DFT results

Cd<sub>2</sub>HgSSe<sub>2</sub> [#36]
functional: DFT-PBEsol
formation energy: -0.44 eV atom⁻¹

NaCrHfTe4 [Cm], spins ferromagnetic
functional: DFT-PBEsol
formation energy: -0.58 eV atom⁻¹

ordered Cd<sub>0.125</sub>Zn<sub>0.875</sub>Se [#156]
functional: MACE-MPA-0 (machine-learned potential)
formation energy: -0.70 eV atom⁻¹

Sc3Pd2Al3Ga [P-6]
functional: MACE-MPA-0 (machine-learned potential)
formation energy: -0.79 eV atom⁻¹

Ti<sub>3</sub>Cu<sub>2</sub>In<sub>3</sub> [#189]
functional: DFT-PBEsol
formation energy: -0.17 eV atom⁻¹

CsRbPdSe<sub>2</sub> [#12], C2/m-ordered, unlike-pair fraction 36%
functional: DFT (LDA)
remark: doubtful: it includes the strain energy of another functional's geometry
formation energy: -0.92 eV atom⁻¹

Zr<sub>2</sub>CuAl [#123]
functional: hybrid DFT (HSE06)
formation energy: -0.31 eV atom⁻¹

PbH<sub>3</sub>BCl<sub>5</sub>NSi [#11]
functional: r²SCAN+D3(BJ)
formation energy: -0.70 eV atom⁻¹

Ba<sub>2</sub>TlSbO<sub>6</sub> [#123]
functional: TPSS
remark: doubtful: it includes the strain energy of another functional's geometry
formation energy: -1.90 eV atom⁻¹

HfCo<sub>6</sub>Ge<sub>6</sub> [#191]
functional: DFT-PBEsol
formation energy: -0.39 eV atom⁻¹

ScRu2Sb2 [I4/mmm]
functional: r²SCAN+rVV10
remark: doubtful: it includes the strain energy of another functional's geometry
formation energy: -0.25 eV atom⁻¹

Mg<sub>3</sub>La<sub>2</sub>LuN<sub>3</sub>O<sub>3</sub> [#12]
functional: r²SCAN+D3(BJ)
formation energy: -2.17 eV atom⁻¹

ScSeCl<sub>7</sub> [#1]
functional: rev-vdW-DF2
formation energy: -1.22 eV atom⁻¹

CeZnGe [#194]
functional: hybrid DFT (HSE06)
remark: doubtful
formation energy: -1.01 eV atom⁻¹

GaBiS<sub>4</sub> [#65]
functional: AM05
remark: doubtful: it includes the strain energy of another functional's geometry
formation energy: 0.05 eV atom⁻¹

W<sub>2</sub>P<sub>3</sub> [#12]
functional: DFT (r2SCAN)
formation energy: -0.39 eV atom⁻¹

BaCuAlH<sub>6</sub> [#216]
functional: DFT-PBEsol
formation energy: -0.18 eV atom⁻¹

Pd<sub>5</sub>Cu<sub>4</sub> [#139]
functional: AM05
remark: doubtful: it includes the strain energy of another functional's geometry
formation energy: -0.07 eV atom⁻¹

Pb<sub>3</sub>CdS<sub>4</sub> [#74]
functional: DFT-PBEsol
formation energy: -0.53 eV atom⁻¹

Ag<sub>2</sub>SiS<sub>3</sub> [#36]
functional: DFT-PBEsol
formation energy: -0.38 eV atom⁻¹

AlBiTe [Pnma]
functional: DFT-PBEsol
remark: doubtful: it relaxed to a cell whose proportions differ from the given one's by over 8%
formation energy: -0.20 eV atom⁻¹

NbIrSi [Pnma]
functional: hybrid DFT (HSE06)
formation energy: -1.04 eV atom⁻¹

IrPd8 [I4/mmm]
functional: SevenNet-0 (machine-learned potential)
formation energy: 0.06 eV atom⁻¹

Pu<sub>2</sub>Au<sub>2</sub>In [#127]
functional: PBEsol+D3(BJ)
remark: not the ground state
formation energy: -0.26 eV atom⁻¹